Formula & Space group & measured & Method & Remark & E_f [eV/atom] \\
\hline
tetragonal VO₂ & #139 & VO2 (monoclinic, P21/c): formation enthalpy = -718 kJ/mol (298 K) & LDA & doubtful: it includes the strain energy of another functional's geometry & -2.6 \\
tetragonal HfTaNbN₃ & #107 & - & LAK & doubtful: it includes the strain energy of another functional's geometry & -1.3 \\
trigonal TiSiO₄ & #164 & - & PBEsol & - & -2.9 \\
InGaAl2Se6 & Cm & - & MACE-MPA-0 (machine-learned potential) & - & -0.7 \\
monoclinic ordered InP₀.₃₇₅As₀.₆₂₅ & #6 & - & PBEsol & - & -0.2 \\
orthorhombic Cd₂HfO₄ & #55 & - & r2SCAN & - & -2.3 \\
PdNi3Ge2Si2 & Pm & - & PBEsol & - & -0.5 \\
orthorhombic Sc₂Fe₄Al₃B₃ & #63 & - & PBE & - & -0.4 \\
hexagonal Cu₈VO₆ & #185 & - & PBE+U & - & -0.8 \\
monoclinic Tl₃AlGa₂S₃Se₃ & #8 & - & LDA & doubtful: it includes the strain energy of another functional's geometry & -0.4 \\
monoclinic Ti₃WGe₃Si₅ & #3 & - & r2SCAN & - & -0.4 \\
ScInN2 & C2/m & - & PET-OMAD-S (machine-learned potential) & - & -0.9 \\
hexagonal MgY₆Ag & #187 & - & SevenNet-l3i5 (machine-learned potential) & - & 0.0 \\
monoclinic HfVSe₄ & #14 & - & r2SCAN & doubtful: it includes the strain energy of another functional's geometry & -1.0 \\
TiSn2S4Se2 & P-3m1 & - & LDA & doubtful: it includes the strain energy of another functional's geometry & -0.7 \\
trigonal VPtS₂Se₂ & #164 & - & LDA & doubtful: it includes the strain energy of another functional's geometry & -0.6 \\
monoclinic K₄P₃I₃ & #8 & - & PET-OMAD-S (machine-learned potential) & - & -0.8 \\
cubic Li₂LaAl & #225 & - & PBE & - & -0.2 \\
tetragonal Pb₃STe₂ & #139 & - & MACE-MPA-0 (machine-learned potential) & - & -0.4 \\
RuCo & P3m1 & - & MACE-MPA-0 (machine-learned potential) & - & 0.1 \\
Pb7Sn & P3m1 & - & PET-OMat-S (machine-learned potential) & - & 0.3 \\
NaCl-type SnSe & - & SnSe (Pnma): formation enthalpy = -21.5 kcal/mol (298 K) & r2SCAN & - & -0.4 \\
hexagonal Y₂TlP₃ & #187 & - & PBEsol & - & -0.8 \\
rhombohedral In₂Ga₂AsBi₃ & #160 & - & PBE+D3(BJ) & - & 0.0 \\